{"formula": "near-interface O_i at the Al0.25Ga0.75N(0001)/Al2O3 interface", "case": "5.4 Å into the Al0.25Ga0.75N from interface 2, the N face, (000-1), of Al0.25Ga0.75N against Al2O3, bonded to 2 Al + 2 Ga at charge +2, bonded to 2 Al + 1 N at charge 0", "xc": "HISS", "remark": "one site in one model; shallow levels aren't counted; includes a wider rearrangement of the stack; the defect moves or rebonds away from this site", "energetically favoured charge state with E_F at the top of the Al0.25Ga0.75N valence band [e]": 2, "favored charge state under n-type-limit conditions, E_F = E_C of Al0.25Ga0.75N [e]": 0.00}